Calculated properties

MS2 run on orthorhombic In2VPO8 in Amm2, No. 38, biaxially strained by +1.2% in the (001) plane finished: CBM effective mass = 0.53 mₑ
PBE+D3(BJ) run on hexagonal AlBNAs in P-6m2, No. 187 finished: CBM effective mass = 0.25 mₑ
LDA run on tetragonal bismuth oxyiodide in P4/nmm, No. 129 finished: CBM effective mass = 0.26 mₑ
PBE+D3(BJ) run on InTaCl8 in P2 (remark: doubtful) finished: CBM effective mass = 2.18 mₑ
PBE run on monoclinic In2GaAlO6 in Cm, No. 8 finished: CBM effective mass = 0.23 mₑ
PBE+D3(BJ) run on monoclinic ZrCl4 (zirconium tetrachloride) in P2/c, No. 13 (remark: doubtful) finished: CBM effective mass = 3.17 mₑ
PBEsol run on rhombohedral ScInGa2S6 in R3, No. 146 finished: CBM effective mass = 0.40 mₑ
PBEsol+D3 run on Al2CS in P3m1, -2.4% biaxial strain in the (11-20) plane finished: CBM effective mass = 0.36 mₑ
PBE run on orthorhombic BiTaO4 (bismuth tantalate) in Cmc21, No. 36 finished: CBM effective mass = 0.82 mₑ
r²SCAN run on rhombohedral CsGeBr3 in R3m finished: CBM effective mass = 0.23 mₑ
PBE run on KVH3 in Pm-3m (remark: doubtful) finished: CBM effective mass = 1.11 mₑ
PBEsol run on moissanite-6H (silicon carbide), biaxially strained by -1% in the (0001) plane (remark: doubtful: the result may have an error that comes from the set-up or the analysis) finished: CBM effective mass = 0.63 mₑ; vs experimental value: unstrained SiC (6H, P63mc): electron mass 0.61 m_e
LDA run on rhombohedral GeSi6 in R3m, No. 160, biaxially strained by +1% in the (0001) plane finished: CBM effective mass = 0.27 mₑ
PBE run on tetragonal La2ScAlO6 in I4/m, No. 87, +1.6% biaxial strain parallel to (001), zero out-of-plane strain finished: CBM effective mass = 0.73 mₑ
PBE run on tetragonal LiLaSn2O6 in I-42m, No. 121 finished: CBM effective mass = 0.30 mₑ
SCAN run on monoclinic BaSrHfZrO6 in P2/m, No. 10 finished: CBM effective mass = 0.53 mₑ
rev-vdW-DF2 run on B2NAs in P-6m2, on the lattice of B2NP finished: CBM effective mass = 0.08 mₑ
PBEsol run on PbF2 in P212121, +2.25% shear strain between [100] and [010] finished: CBM effective mass = 0.74 mₑ
PBE run on monoclinic Pb2SiN2Cl2 in C2/m, No. 12 finished: CBM effective mass = 0.56 mₑ
PBEsol run on orthorhombic Cd3SSeTe in Imm2, No. 44, in the unit cell of Hg3SSeTe finished: CBM effective mass = 0.05 mₑ
PBE run on Ge4SeS7, sheet, on the lattice of Sn4SeS7 finished: CBM effective mass = 0.38 mₑ
r²SCAN+rVV10 run on cubic La2Mn2O7 in Fd-3m, No. 227 finished: CBM effective mass = 1.02 mₑ
PBEsol run on HfSnS4 in P-3m1, at 2 GPa finished: CBM effective mass = 0.41 mₑ
r²SCAN+D3(BJ) run on rhombohedral Cd2Zn2S3Se in R3m, No. 160, under uniaxial strain of +1.5% in the [0001] direction finished: CBM effective mass = 0.15 mₑ
LDA run on orthorhombic SrCdS2O8 in Amm2, No. 38 finished: CBM effective mass = 0.53 mₑ
LAK run on orthorhombic Ba3Ti2SnO9 in Cmm2, No. 35 (remark: doubtful) finished: CBM effective mass = 1.19 mₑ
rSCAN run on trigonal Al6P5As in P3m1, No. 156 (remark: doubtful: the result may have an error that comes from the set-up or the analysis) finished: CBM effective mass = 0.32 mₑ
PBE run on Sc2AlN3 in P-3m1 finished: CBM effective mass = 0.30 mₑ
WC run on cubic CsRbCd2F6 in Fm-3m, No. 225, under uniaxial strain of +2% in the [111] direction finished: CBM effective mass = 0.41 mₑ
PBE+D4 run on monoclinic Mg3CdZn4O8 in Pm, No. 6, under uniaxial strain of +1% in the [001] direction finished: CBM effective mass = 0.20 mₑ
GFN1-xTB (tight binding) run on anatase TiO2 in I41/amd (remark: doubtful) finished: CBM effective mass = 1.04 mₑ; vs experimental value: electron mass 1 m_e (anatase, approximate)
GFN1-xTB (tight binding) run on β-Si3N4 in P63/m finished: CBM effective mass = 1.25 mₑ; vs experimental value: Si3N4 (amorphous): electron mass 0.5 m_e (film, approximate value)